With hybrid DFT (HSE06), we obtain for Fe on Si's site in 4H-SiC (P63mc) (4H polytype, charge +2, spin 1, on the hexagonal site of Si, about C3v symmetry, nucleus: Si with 4 C at 1.88 to 1.89 Å, 5.33 Å from the atom with the most spin, mean of 9 alike) (remark: may be spin-contaminated; the isotropic part lacks core polarization) a principal ²⁹Si hyperfine value (smallest in size) of -1.36 MHz, a principal ²⁹Si hyperfine value (middle in size) of -1.44 MHz and a principal ²⁹Si hyperfine value (largest in size) of -1.78 MHz.

With hybrid DFT (HSE06), we obtain for Zn on a lattice site (Zn_Si) in diamond cubic Si (No. 227) (charge -1, spin 1/2, about Cs symmetry, nucleus: Si with 4 Si at 2.35 to 2.36 Å, 3.8 Å from the atom with the most spin) (remark: the isotropic part lacks core polarization) a principal ²⁹Si hyperfine value (smallest in size) of -9.71 MHz, a principal ²⁹Si hyperfine value (middle in size) of -10.1 MHz and a principal ²⁹Si hyperfine value (largest in size) of -23.3 MHz.